DFT results

Compound & Space group & System & Functional & Remark & Result \\
\hline
MoP2 (molybdenum diphosphide) & C2/m & - & PBEsol & - & frequency of the lowest Γ-point optical mode (negative values denote imaginary frequencies) 185.9 cm⁻¹ \\
ScCdGa & P-6m2 & - & PET-OMat-S (machine-learned potential) & - & frequency of the lowest Γ-point optical mode (negative values denote imaginary frequencies) 56.79 cm⁻¹ \\
F (fluorine) & P2_1/c & - & optB88-vdW & - & frequency of the lowest Γ-point optical mode (negative values denote imaginary frequencies) 93.67 cm⁻¹ \\
YZnNS & R-3m & - & PET-OMAD-S+D3(BJ) (machine-learned potential) & - & frequency of the lowest Γ-point optical mode (negative values denote imaginary frequencies) 59.32 cm⁻¹ \\
Y6C2NO3 & C2/m & - & PBEsol & - & frequency of the lowest Γ-point optical mode (negative values denote imaginary frequencies) 141.3 cm⁻¹ \\
YAuC2 & Amm2 & - & MACE-MPA-0 (machine-learned potential) & - & frequency of the lowest Γ-point optical mode (negative values denote imaginary frequencies) 101.2 cm⁻¹ \\
CsAgTe & P4/nmm & - & HSE06 & - & frequency of the lowest Γ-point optical mode (negative values denote imaginary frequencies) 30.26 cm⁻¹ \\
GePbC3 & R-3m & - & r²SCAN+rVV10 & - & frequency of the lowest Γ-point optical mode (negative values denote imaginary frequencies) -80.96 cm⁻¹ \\
ordered Mg0.5Cd0.25Zn0.25Te & P-4m2 & - & PBEsol & - & frequency of the lowest Γ-point optical mode (negative values denote imaginary frequencies) 34.75 cm⁻¹; average high-frequency dielectric constant 7.155; n_avg (long-wavelength limit, mean over directions) 2.675 \\
CdTa3B8 & P6/mmm & - & HSE06 & - & frequency of the lowest Γ-point optical mode (negative values denote imaginary frequencies) -60.80 cm⁻¹ \\
ordered Cs0.5Na0.5CdSb & P-3m1 & - & PBEsol & - & frequency of the lowest Γ-point optical mode (negative values denote imaginary frequencies) 45.26 cm⁻¹ \\
Hf2Al & P6_3/mmc & - & r2SCAN & - & frequency of the lowest Γ-point optical mode (negative values denote imaginary frequencies) 82.48 cm⁻¹ \\
wurtzite zinc telluride & - & +3% biaxial strain in the (11-20) plane, other dimensions held & PBEsol & - & frequency of the lowest Γ-point optical mode (negative values denote imaginary frequencies) 43.49 cm⁻¹ \\
ordered Cd0.8Zn0.2S & I-4m2 & - & PET-OMat-S+D3(BJ) (machine-learned potential) & - & frequency of the lowest Γ-point optical mode (negative values denote imaginary frequencies) 40.41 cm⁻¹ \\
CaNiRuSi2 & I-4m2 & - & MACE-MPA-0 (machine-learned potential) & - & frequency of the lowest Γ-point optical mode (negative values denote imaginary frequencies) 152.9 cm⁻¹ \\
CsKAgSb & P2_1/m & - & PBEsol & - & frequency of the lowest Γ-point optical mode (negative values denote imaginary frequencies) 42.95 cm⁻¹ \\
rhombohedral lanthanum gallate & R-3c & +1.2% uniaxial strain along [1-100] & PBEsol & - & frequency of the lowest Γ-point optical mode (negative values denote imaginary frequencies) -31.35 cm⁻¹; average high-frequency dielectric constant 5.113; n_avg (long-wavelength limit, mean over directions) 2.261 \\
Y2AgSi & Fm-3m & - & LDA & - & frequency of the lowest Γ-point optical mode (negative values denote imaginary frequencies) 94.58 cm⁻¹ \\
Ga3PAsSb & C222 & - & PBEsol & - & frequency of the lowest Γ-point optical mode (negative values denote imaginary frequencies) 59.29 cm⁻¹; directionally averaged lattice thermal conductivity κ_L at 300 K 17.41 W/m·K; direction-averaged lattice contribution to the thermal conductivity at 300 K with every element isotopically pure 17.68 W/m·K \\
Nb5Mn & Cmmm & - & r2SCAN & - & frequency of the lowest Γ-point optical mode (negative values denote imaginary frequencies) 130.7 cm⁻¹ \\
ordered CdSn0.5Si0.5As2 & I-42m & - & HSE06 & - & frequency of the lowest Γ-point optical mode (negative values denote imaginary frequencies) 52.25 cm⁻¹ \\
ZnTeO4 & P2/c & on the lattice of ZnWO4 & PBEsol & - & frequency of the lowest Γ-point optical mode (negative values denote imaginary frequencies) 125.5 cm⁻¹ \\
Sr3TiAl2O9 & P-3m1 & - & r2SCAN & - & frequency of the lowest Γ-point optical mode (negative values denote imaginary frequencies) 132.1 cm⁻¹ \\
wolframite-type MgWO4 & P2/c & +2% biaxial strain in the (001) plane & PBEsol & - & frequency of the lowest Γ-point optical mode (negative values denote imaginary frequencies) 90.32 cm⁻¹ \\
WPdPt & Cmcm & on the lattice of WPdNi & PBEsol & - & frequency of the lowest Γ-point optical mode (negative values denote imaginary frequencies) 101.8 cm⁻¹ \\
Rb2MgH4 & I4/mmm & on the lattice of Cs2MgH4 & r2SCAN & - & frequency of the lowest Γ-point optical mode (negative values denote imaginary frequencies) 69.06 cm⁻¹; average high-frequency dielectric constant 2.930; n_avg (long-wavelength limit, mean over directions) 1.712; optical anisotropy Δn (n_e − n_o) -0.053 \\
cubic BAs & F-43m & +1.5% uniaxial strain along [001] & r2SCAN & - & frequency of the lowest Γ-point optical mode (negative values denote imaginary frequencies) 688.8 cm⁻¹ \\
ScGeS & P4/nmm & - & r2SCAN & - & frequency of the lowest Γ-point optical mode (negative values denote imaginary frequencies) 67.36 cm⁻¹ \\
VRu2Zn & P4/mmm & -1% uniaxial strain along [110] & PET-MAD-S 1.6 (machine-learned potential) & - & frequency of the lowest Γ-point optical mode (negative values denote imaginary frequencies) 121.5 cm⁻¹ \\
Mo2IrRh & P4/mmm & +2.4% biaxial strain in the (001) plane & HSE06 & doubtful: differences from other cells or methods may come from unequal k-meshes, smearings or other settings & frequency of the lowest Γ-point optical mode (negative values denote imaginary frequencies) 121.7 cm⁻¹ \\
SrMnRuP2 & I-4m2 & - & PBEsol & not the ground state & frequency of the lowest Γ-point optical mode (negative values denote imaginary frequencies) 113.7 cm⁻¹ \\
KSrI3 & Cmcm & - & r2SCAN & - & frequency of the lowest Γ-point optical mode (negative values denote imaginary frequencies) 21.56 cm⁻¹; average high-frequency dielectric constant 3.166; n_avg (long-wavelength limit, mean over directions) 1.779 \\